{"formula": "Sc₅Hf₃N₈", "sg": "R3̄m", "xc": "DFT-r2SCAN", "lattice constant a [Å]": 6.371, "lattice constant c [Å]": 15.61, "density [g/cm³]": 7.921, "mean distance to the nearest neighbour [Å]": 2.243}